| Crystal | Theory | Remark | Adsorption free energy in the harmonic approximation at 200 °C and 10 Pa [eV] | Adsorption free energy in the harmonic approximation at 300 °C and 10 Pa [eV] | Adsorption free energy in the harmonic approximation at 400 °C and 10 Pa [eV] |
|---|---|---|---|---|---|
| cyclo[CH(SiCl3)CHCHCHCH] adsorbed on Ni/Si-terminated NiSi(010) (axes b < a < c) | rev-vdW-DF2 | this method missed its lab check on binding energies | -0.77 | -0.45 | -0.14 |
| cyclo[C(CH2CH3)CH2CH2CH2CH2CH] adsorbed on Mo(321) | r²SCAN+rVV10//rev-vdW-DF2 | the same calculation in rev-vdW-DF2 missed its lab check on binding energies | -0.92 | -0.63 | -0.34 |
| SiCl3I adsorbed on Co/Si-terminated CoSi(100) | r²SCAN+rVV10//rev-vdW-DF2 | the same calculation in rev-vdW-DF2 missed its lab check on binding energies; the slab's lower magnetic state isn't used | 0.14 | 0.40 | 0.65 |
| CO$_{2}$ adsorbed on the (010) surface of ScSi with mixed Sc/Si termination (lattice parameters c < a < b) | optB88-vdW//rev-vdW-DF2 | the same calculation in rev-vdW-DF2 missed its lab check on binding energies; the program warned about an electronic state | -1.23 | -0.98 | -0.73 |
| I2 adspecies on the Si termination of TaSi$_{2}$(10$\bar{1}$2) | rev-vdW-DF2 | this method missed its lab check on binding energies | 0.40 | 0.63 | 0.86 |
| cyclic fragment cyclo[C(CCH$_{2}$)CHCHCHCH] on Ru/Si-terminated RuSi(110) with CsCl-type structure | rev-vdW-DF2 | this method missed its lab check on binding energies | -1.03 | -0.71 | -0.38 |
| AlH(CH3)I adsorbed on Al-terminated Al3Ta(110) | optB88-vdW//rev-vdW-DF2 | the same calculation in rev-vdW-DF2 missed its lab check on binding energies | -0.71 | -0.43 | -0.16 |
| WO3 adsorbed on W(110) | r²SCAN+rVV10//rev-vdW-DF2 | the same calculation in rev-vdW-DF2 missed its lab check on binding energies | -5.32 | -5.05 | -4.78 |